First-principles data

| Formula | Symmetry | Method | Remark | LiNbO3–NaNbO3 mixing energy (C2/c endmembers as reference) [meV atom⁻¹] |
|---|---|---|---|---|
| NaLi3Nb4O12 | C2 | PBEsol | doubtful: the cell and its end members may not have kept one structure | -10.98 |